When ordered Hf0.25Ti0.75Si0.5Ge0.5 [Pm] ((001) biaxial strain, ε = -2.25%) is calculated with r²SCAN, the calculated energy gap is 0.0 eV.

We ran rigid-ion Morse (force field) on cubic perovskite BaTiO3 and found that its polycrystalline P-wave velocity is 6.807 km s⁻¹, its v_t (polycrystal) is 3.812 km s⁻¹ and its θ_D from elastic constants is 539.7 K. As measured, BaTiO3 (P4mm) has a longitudinal speed of sound of 5.65 km/s (293 K, sample density 5.5 g/cm3) and a transverse speed of sound of 3.16 km/s (ceramic, poled, 90° cut to poling axis).

When Pt2Al3 [P-3m1] (pressure: 16 GPa) is calculated with PBE, the average DOS within approximately ±0.2 eV of the Fermi level is 0.165 states/eV per atom, the directionally averaged bare plasma frequency is 5.609 eV, the in-plane Drude plasma frequency is 6.122 eV, the ħω_p,c is 4.406 eV, the directionally averaged resistivity–mean free path product is 16.37 10⁻¹⁶ Ω m² and the ab-plane ρ × λ is 13.72 10⁻¹⁶ Ω m².

When ordered KHg0.5Zn0.5As [P-6m2] is calculated with PBE+D3, the formation energy per atom is -0.4 eV atom⁻¹.

When ZrTaNbN3 [C2/m] is calculated with PET-MAD-S 1.6 (machine-learned potential), the G_VRH is 90.46 GPa, the Hill Young's modulus E_H is 240.9 GPa and the ω_max(Γ) of the simulation cell is 563.2 1/cm.

When cubic LaScO3 is calculated with PBE (remark: doubtful), the ΔE relative to P3m1 is 7.64 meV atom⁻¹.

When 8H-SiC [P6_3mc] is calculated with PET-OMAD-S (machine-learned potential), the formation energy per atom is -0.3 eV atom⁻¹. In the lab, SiC (cubic, beta, F-43m) shows a formation enthalpy of -65.3 kJ/mol (298.15 K).

We ran LAK on BiFeO3 [R3m] and found that its magnetic moment is 1.0 Bohr magnetons per atom. Measurements on BiFeO3 (perovskite) find a saturation moment per atom of 0.01 μB (in a saturating field, 5 K, weak ferromagnetism of canted antiferromagnet, epitaxial film, SQUID magnetometry).

We ran HSE06 on InGa2P3 [P6_3mc] and found that its calculated energy gap is 1.7 eV.

When L12 AuAg3 [Pm-3m] is calculated with PET-OMAD-S (machine-learned potential), the polycrystalline P-wave velocity is 3.705 km s⁻¹, the v_t (polycrystal) is 1.790 km s⁻¹ and the θ_D from elastic constants is 234.6 K.

We ran GLLB-SC on Ti2N2O [Cc] (remark: doubtful) and found that its m_e* is 1.60 mₑ.

When Eu2Pd3AuSi4 [P-4m2] is calculated with PBE+U, the magnetic moment is 0.0 Bohr magnetons per atom.